Simulation summary

HfBa2S4 (Pbam) / r²SCAN / hole mass (harmonic mean over directions): 0.645 m_e / shear modulus (Hill average): 26.75 GPa / Young's modulus (Hill average): 68.32 GPa / Poisson's ratio (Hill average): 0.277 / longitudinal speed of sound in a polycrystal: 4.167 km/s